Computed values

Task: estimate the Boltzmann equation in r2SCAN result for Na2HfSi2O7 [P-1].
Answer: wave-like tunneling fraction of the lattice thermal conductivity at room temperature calculated with r2SCAN 22.32 %, lattice thermal conductivity anisotropy ratio κ_max/κ_min at room temperature (BTE, r2SCAN) 1.27, r2SCAN BTE phonon thermal conductivity κph in the direction of poorest heat conduction at room temperature 1.78 W/m-K, average frequency-normalised phonon broadening at room temperature at the r2SCAN level 3.8 % and average lattice thermal conductivity at room temperature from the Boltzmann transport equation with r2SCAN 2.05 W/m-K

Task: estimate the Boltzmann equation in r2SCAN result for cadmium pyrophosphate [P-1].
Answer: wave-like tunneling fraction of the lattice thermal conductivity at room temperature calculated with r2SCAN 20.71 %, lattice thermal conductivity anisotropy ratio κ_max/κ_min at room temperature (BTE, r2SCAN) 1.86, r2SCAN BTE phonon thermal conductivity κph in the direction of poorest heat conduction at room temperature 1.19 W/m-K, average frequency-normalised phonon broadening at room temperature at the r2SCAN level 3.5 % and average lattice thermal conductivity at room temperature from the Boltzmann transport equation with r2SCAN 1.76 W/m-K

Task: estimate the Boltzmann equation in r2SCAN result for Ca2OS [Pmmn].
Answer: wave-like tunneling fraction of the lattice thermal conductivity at room temperature calculated with r2SCAN 3.70 %, lattice thermal conductivity anisotropy ratio κ_max/κ_min at room temperature (BTE, r2SCAN) 1.63, r2SCAN BTE phonon thermal conductivity κph in the direction of poorest heat conduction at room temperature 5.29 W/m-K, average frequency-normalised phonon broadening at room temperature at the r2SCAN level 1.6 % and average lattice thermal conductivity at room temperature from the Boltzmann transport equation with r2SCAN 6.77 W/m-K

Q: What does Boltzmann equation in r2SCAN give for AlCuSeS [I2_12_12_1]?
A: The wave-like tunneling fraction of the lattice thermal conductivity at room temperature calculated with r2SCAN is 2.38 %, the lattice thermal conductivity anisotropy ratio κ_max/κ_min at room temperature (BTE, r2SCAN) is 1.05, the r2SCAN BTE phonon thermal conductivity κph in the direction of poorest heat conduction at room temperature is 4.97 W/m-K, the average frequency-normalised phonon broadening at room temperature at the r2SCAN level is 2.7 % and the average lattice thermal conductivity at room temperature from the Boltzmann transport equation with r2SCAN is 5.12 W/m-K.

Q: What does Boltzmann equation in r2SCAN give for the copper scandium sulfide CuScS2 [P3m1]?
A: The wave-like tunneling fraction of the lattice thermal conductivity at room temperature calculated with r2SCAN is 3.57 %, the lattice thermal conductivity anisotropy ratio κ_max/κ_min at room temperature (BTE, r2SCAN) is 1.34, the r2SCAN BTE phonon thermal conductivity κph in the direction of poorest heat conduction at room temperature is 3.60 W/m-K, the average frequency-normalised phonon broadening at room temperature at the r2SCAN level is 3.3 % and the average lattice thermal conductivity at room temperature from the Boltzmann transport equation with r2SCAN is 4.42 W/m-K.

Q: What does Boltzmann equation in r2SCAN give for α-gallium oxide [R-3c]?
A: The wave-like tunneling fraction of the lattice thermal conductivity at room temperature calculated with r2SCAN is 3.52 %, the lattice thermal conductivity anisotropy ratio κ_max/κ_min at room temperature (BTE, r2SCAN) is 1.20, the r2SCAN BTE phonon thermal conductivity κph in the direction of poorest heat conduction at room temperature is 14.18 W/m-K, the average frequency-normalised phonon broadening at room temperature at the r2SCAN level is 2.0 % and the average lattice thermal conductivity at room temperature from the Boltzmann transport equation with r2SCAN is 15.11 W/m-K.
As measured, Ga2O3 (β, C2/m) has a thermal conductivity of 0.2 W/(cm K).

Q: What does Boltzmann equation in r2SCAN give for ZnBa2TeO6 [Fm-3m]?
A: The wave-like tunneling fraction of the lattice thermal conductivity at room temperature calculated with r2SCAN is 6.23 %, the lattice thermal conductivity anisotropy ratio κ_max/κ_min at room temperature (BTE, r2SCAN) is 1.00, the r2SCAN BTE phonon thermal conductivity κph in the direction of poorest heat conduction at room temperature is 4.44 W/m-K, the average frequency-normalised phonon broadening at room temperature at the r2SCAN level is 2.2 % and the average lattice thermal conductivity at room temperature from the Boltzmann transport equation with r2SCAN is 4.44 W/m-K.

Task: estimate the Boltzmann equation in r2SCAN result for barium yttrium oxide [Pnma].
Answer: wave-like tunneling fraction of the lattice thermal conductivity at room temperature calculated with r2SCAN 7.13 %, lattice thermal conductivity anisotropy ratio κ_max/κ_min at room temperature (BTE, r2SCAN) 2.55, r2SCAN BTE phonon thermal conductivity κph in the direction of poorest heat conduction at room temperature 3.39 W/m-K, average frequency-normalised phonon broadening at room temperature at the r2SCAN level 2.1 % and average lattice thermal conductivity at room temperature from the Boltzmann transport equation with r2SCAN 5.34 W/m-K
Experimentally, it has a thermal conductivity of 3.1 W/(m K) (orthorhombic, 298 K).